Simulation summary

formula  symmetry  system  functional  result
InGaAl3As5  Cm  (010) surface, 4.1 Å film  HSE06  surface energy σ 0.57 J m-2
HfTiNbPd(110) surface  P4mm  slab thickness = 11.5 Å  r2SCAN+D3(BJ)-ATM  work function Φ 4.13 eV
Ti3Pt  Pm-3n  Y substituting for Pt, 1 in 8  r2SCAN  unit cell dimension a 5.077 Å; average of the 12 shortest interatomic distances from the doping site 2.986 Å; lattice volume change on a per-atom basis 3.100 %
Pd3Se(110) surface  Cmcm  slab thickness = 9.1 Å  r2SCAN+SOC  DOS within ~0.2 eV of E_F 0.602 states/eV per atom